DFT results

Compound; Symmetry; Method; Volume [A^3/atom]
Mn₆PbO₈; Fm3̄m; PBE+U; 15.8